Formula  Symmetry  Theory  Remark  ΔE_mix vs. Cm Ag2As2S3Te3 and Cm Ag2As2S3Se3 [meV atom⁻¹]
monoclinic ordered AgAsS1.5Te0.5Se  Cm  DFT (PBEsol)  doubtful: the cell and its end members may not have kept one structure  -3.374
monoclinic ordered AgAsS1.5TeSe0.5  Cm  r2SCAN meta-GGA  doubtful: it includes the strain energy of another functional's geometry  -2.395